Simulation summary

| formula | system | functional | remark | result |
|---|---|---|---|---|
| amorphous SiO2 with 1.4 × 10¹⁴ free OH groups/cm² | etch step (*O)3Si(OH) + HF(g) + HF(g) → (*O)2SiF(OH) + *OH + HF(g) (HF breaking the Si-O back bond, with a second HF as the proton's relay), initial d(Si-O) = 1.62, 1.64, 1.64, 1.66 Å at the reacting Si, 1.66 Å bond broken, cell area 1.45 nm² | r2SCAN+rVV10 | one patch of a glass that a learned potential made; one site of one small amorphous model; other bonds change too; the surface is metastable, as it has a lower form | lower bound on the wavenumber of the unstable (imaginary) mode at the TS 627 cm⁻¹ |
| amorphous InGaZnO4 of low density (5.24 g/cm³) | Zn atom (bonded to 4 O; 3.10 Å from the defect) at an O vacancy holding two H (charge +2; as one H on metal and a hydroxyl; the missing O was bonded to 2 Ga and 1 Zn; nearest metals Ga at 1.8 Å, Zn at 2.0 Å, Ga at 2.7 Å, Zn at 3.1 Å and Zn at 3.6 Å) | r²SCAN | not checked against measurements; a learned potential made the glass; without the cell's charged background, about 0.2 eV higher per unit of positive charge; with the core hole its sign may differ | initial-state ΔBE(Zn 1s) vs. the Zn mean in the defect-free film 0.33 eV; initial-state contribution to the Zn 1s binding energy shift, referenced to the same atom with no defect present 0.15 eV |
| a-In–Ga–Zn–O with cation ratio In:Ga:Zn = 5:1:6 | O atom (bonded to 2 In and 2 Zn; to 2 In and 1 Zn without the defect; 3.43 Å from the defect) at interstitial H (charge -1; as a hydroxyl; nearest metals Zn at 2.1 Å, In at 2.4 Å, Zn at 2.5 Å, Zn at 2.6 Å and Zn at 2.9 Å) | r²SCAN | such values missed their lab check; a learned potential made the glass; the structure isn't a minimum in HSE06; it may ionize in a larger cell; metals trap two of the electrons, and in HSE06 such forms are almost never as stable as charge +1; includes a lasting rearrangement of the glass | ¹⁷O quadrupole coupling C_Q (eQV_zz/h) -1.83 MHz; electric-field-gradient (EFG) asymmetry η 0.46 |
| non-crystalline Al2O3 with 7.2 surface OH groups per square nanometer | reaction [C6H6N]* + W(CO)6 → [C6H6N]W(CO)5* + CO at a full inhibitor layer of aniline (bound by aniline + OH* → C6H6N* + H2O; 4.5 per nm²), less one molecule per cell,, 1.11 nm² slab cell, gas phase at 10 Pa | transition-state theory on optB88-vdW//r2SCAN+rVV10 | not checked against measurements; one patch of a glass that a learned potential made; the slab has a lower form; with estimated vibrations | kB T² d ln k/dT for the reaction from the adsorbed state at 250 °C 1.82 eV; common logarithm of the forward reaction rate coefficient (per second, from the adsorbed state) at 250 °C -5.4; log10 of the rate constant of the reverse reaction in s⁻¹ at 250 °C 5.3; base-10 logarithm of the reactive sticking coefficient, 250 °C -16.9 |